formula; symmetry; system; functional; remark; result
NbLi2AsO6; R3; +3% uniaxial strain parallel to [0001]; HSE06@PBE; -; computed smallest direct gap 4.803 eV
Ru-Fe-Al compound RuFeAl2; P4/mmm; at a pressure of 6 GPa; PBE; doubtful; net moment 0.21 μB/atom